Calculated properties

ωB97M-V//PBE0-D3(BJ) run on gas-phase reaction GaCl2(OH) → GaCl2 + OH (remark: not checked against measurements) finished: bond dissociation energy at 298 K (as an enthalpy) = 410.5 kJ mol⁻¹, Gibbs energy change on reaction at 298 K and 1 bar = 365 kJ mol⁻¹, Gibbs energy change on reaction at 500 K and 1 bar = 335 kJ mol⁻¹, Gibbs energy change on reaction at 700 K and 1 bar = 305 kJ mol⁻¹
rev-vdW-DF2 run on BH₂F* → BH₂* + F* on Ru(0001) finished: breaking B-F bond distance at the TS = 2.32 Å, magnitude of the TS imaginary frequency with the slab atoms held fixed = 138 cm-1, net QTAIM charge on the adsorbate in the transition state = -0.64 e, E_ZPE(TS) − E_ZPE(IS) = 0.02 eV
r2SCAN+rVV10 run on monoclinic (P21/c) HfO2, clamped to the polar phase's (011) plane at +2% biaxial strain, in its own lowest orientation finished: mean Born effective charge on Hf atoms = 5.17 e, mean Born effective charge on O atoms = -2.58 e
HSE06 run on hexagonal La2O3 (space group P-3m1), Cr on La's site, in its lowest form at each charge (remark: not checked against measurements) finished: relaxation volume ΔV_rel of the -1 charge state, Fermi energy at the valence band edge = -2.0 Å^3, relaxation volume in charge state -1 with the Fermi level at the conduction band minimum = -2.9 Å^3
transition-state theory on HSE06-D3(BJ)//r2SCAN+rVV10 run on amorphous Al₂O₃ with 7.2×10¹⁴ OH/cm², reaction O-H* + Hf(OtBu)4 → O-Hf(OtBu)3* + tBuOH (Hf(OtBu)4 = tetrakis(tert-butoxo)hafnium), surface cell area 2.22 nm², p = 10 Pa (remark: r2SCAN+rVV10 missed its lab check on sticking probabilities; an approximate top, which may be no true saddle; includes a surface proton's move; one patch of a glass that a learned potential made; other bonds change too; the slab has a lower form) finished: log₁₀ of the net reaction rate per surface site (s⁻¹) at 150 °C, side reactions ignored = 4.1, log₁₀ of the net reaction rate per surface site (s⁻¹) at 250 °C, side reactions ignored = 4.0, log₁₀ of the net reaction rate per surface site (s⁻¹) at 350 °C, side reactions ignored = 4.0, log₁₀ of the net reaction rate per surface site (s⁻¹) at 450 °C, side reactions ignored = 3.7
B2GP-PLYP-D3(BJ)//ωB97X-D3(BJ) run on gas-phase dissociative ionization e⁻ + Sn(NEtMe) → Sn + NEtMe⁺ (rearranged) + 2 e⁻ (remark: not checked against measurements; an atom's spin-orbit lowering may be too small) finished: thermochemical reaction threshold ΔE(0 K) = 7.75 eV
ωB97M-V//ωB97X-D3(BJ) run on gas-phase dissociative ionization e⁻ + Htriaz → (CH3)2CHNHNNC(CH3)2 + H⁺ + 2 e⁻, parent molecule: 1,3-diisopropyltriazene finished: thermochemical reaction threshold ΔE(0 K) = 16.70 eV
r2SCAN-D4//PBE0-D3(BJ) run on the gas-phase reaction TeEt2 → TeHEt + C2H4 (remark: not checked against measurements) finished: reaction enthalpy ΔHr at T = 298 K = 102.9 kJ mol⁻¹
RPBE//rev-vdW-DF2 run on Al–ligand bond cleavage in adsorbed Al(N(CH₃)₂)3F yielding surface-bound Al(N(CH₃)₂)2F and N(CH₃)₂ fragments on Al-terminated RuAl(100) finished: reaction barrier measured from the adsorbed reactant = 0.51 eV
RPBE ΔSCF on r2SCAN+rVV10 geometries run on bare Al(111), surface Al atom (bonded to 9 Al, and to N of the adsorbate; 0.2 Å above the adsorbate-free surface's top heavy atom; one of 2 alike) beside intact adsorbed NH2, coverage 0.91 per nm² (remark: its lab check passed, but had no case like this) finished: binding energy Eb of the aluminum 2p3/2 level with respect to the Fermi energy after calibration to one experimental line = 73.06 eV, Al 2p3/2 BE shift from the substrate signal = 0.42 eV
RPBE-D3//r2SCAN+rVV10 run on XeF₂ adsorbed on silicon (100)-(2×1) with one OH and one H on every dimer, the OH groups lined up on the same side of the row, coverage 0.85 per nm², reacted: split into Xe (unbound) and 2 × F (on Si), 2 Xe-F bonds opened (remark: not checked against measurements; other products may be lower) finished: reaction energy for chemisorption from the gas, with reaction at the surface (negative = exothermic) = -6.60 eV
rev-vdW-DF2 run on W-substitutional Cr in freestanding ML 2H-WSe₂ (remark: its spin or shape changed in this method; not checked against measurements) finished: zero-charge formation energy from bcc Cr and bcc W metals = 0.35 eV
ωB97M-V//ωB97X-D3(BJ) run on the gas-phase dissociation GeCl3(NEtMe) → GeCl3 + NEtMe (remark: not checked against measurements) finished: bond dissociation energy at 0 K = 3.03 eV
r²SCAN run on K2SnBi (space group Pbcm), axes c < a < b (remark: without dispersion, so weakly bound layers or chains may lie too far apart) finished: lattice parameter a = 6.828 Å, cell parameter along the b axis = 13.455 Å, lattice parameter c = 6.531 Å
rev-vdW-DF2//r2SCAN+rVV10 run on W(CO)6 adsorbed on β-Si3N4(0001) with 6.0 NH2 and 6.0 NH per nm², coverage 0.67 per nm², reacted: WC6H2NO6 (with NH2 from the surface, on Si) (remark: not checked against measurements; other products may be lower) finished: reaction energy for chemisorption from the gas, with reaction at the surface (negative = exothermic) = -0.30 eV
transition-state theory on optB88-vdW//r2SCAN+rVV10 run on bare Mo(110), Mo(CO)6 adsorbed on a full inhibitor layer of butylphosphonic acid (bound by BuPO3H2 → PC4H10O3* + ½ H2; 5.9 per nm²), less one molecule per cell,, 1.54 nm² cell, gas at 10 Pa (remark: not checked against measurements; the reference layer relaxed to a lower form; with estimated vibrations) finished: log10 of the equilibrium fractional coverage by the intact molecule at 250 °C, ignoring reactions = -7.7
scalar-relativistic r2SCAN run on antimony–osmium neutral-atom pair in isolation, lowest electronic state found, unrestricted calculation finished: ⟨S²⟩ value at R = 0.4 Å = 0.76, ⟨S²⟩ value at R = 0.45 Å = 1.16, ⟨S²⟩ value at R = 0.5 Å = 1.75, ⟨S²⟩ value at R = 0.6 Å = 0.75, ⟨S²⟩ value at R = 0.7 Å = 0.76, ⟨S²⟩ value at R = 0.8 Å = 0.76
r2SCAN+rVV10//PBE0-D3(BJ) run on the gas-phase reaction AlH3 → AlH + H2 (remark: the same calculation in ωB97M-V missed its lab check on main-group barriers) finished: single-step activation enthalpy at 298 K = 245.3 kJ mol⁻¹
scalar-relativistic CCSD(T) run on phosphorus–krypton neutral-atom pair in isolation, lowest electronic state found, relative to the separated-atom limit (remark: not checked against measurements) finished: interatomic potential energy U(r) at r = 0.5 Å = 1111.1 eV, interatomic potential energy U(r) at r = 0.6 Å = 623.4 eV, interatomic potential energy U(r) at r = 0.7 Å = 377.2 eV, interatomic potential energy U(r) at r = 0.8 Å = 245.4 eV, interatomic potential energy U(r) at r = 0.9 Å = 167.1 eV, interatomic potential energy U(r) at r = 1 Å = 114.8 eV
r2SCAN+rVV10 run on one Cu atom on a free-standing 1H-MoS₂ monolayer with a top-bottom S vacancy pair at the closest possible separation, transition-state structure for through-plane migration across the sheet finished: distance of the atom from the monolayer mid-plane = 0.00 Å, Bader charge on the Cu atom = -0.49 e, Hirshfeld spin moment of Cu = 0.02 μB, total magnetic moment = 1 μB, shortest copper–molybdenum distance = 2.17 Å, structural deformation energy of the sheet = 3.24 eV
RPBE-D3//r2SCAN+rVV10 run on adsorbed N₂O on clean InP(110), coverage 0.68 per nm², reacted: split into N2 (unbound) and O (on P), 1 N-O bond opened (remark: the same calculation in r2SCAN+rVV10 missed its lab check; other products may be lower) finished: reaction energy for chemisorption from the gas, with reaction at the surface (negative = exothermic) = -2.20 eV
ωB97X-D3(BJ) run on gaseous Sc(SH)3⁺, doublet, cation of: tris(sulfanyl)scandium finished: minimum Sc–S distance between central atom and ligand = 2.297 Å, max. central atom-ligand distance d(Sc-S) = 2.425 Å, smallest S–Sc–S bond angle = 72 °, widest S–Sc–S angle = 111 °
RPBE//rev-vdW-DF2 run on conversion of adsorbed MoO₂(NH₃)Cl₂ to adsorbed MoO₂(HCl)(NH₂)Cl on Mo/N-terminated β-Mo₂N(001) (remark: this method puts whole depositions too far uphill) finished: reaction energy for separately adsorbed reactants and products = 1.23 eV
r²SCAN run on H_O in low-density a-InGaZnO₄ (5.24 g/cm³), averaged across sites (remark: a learned potential made the glass; not checked against measurements) finished: easiest single-hop barrier for conversion of metal-bound hydrogen to hydroxyl, charge state +1 = 1.30 eV, lowest barrier for a single H hop between metal atoms, charge state +1 = 1.30 eV